Computed values

cyclo-C(CHCH3)CHCHCHCH_ads at the Co/Si-terminated CoSi2(110) surface was studied in rev-vdW-DF2, where its shortest interfacial C–Co bond, adsorbate C to surface Co equals 2.17 angstrom, its shortest interfacial C–Si bond, adsorbate C to surface Si equals 1.95 angstrom and its maximum C-C bond length within the adsorbate equals 1.59 angstrom.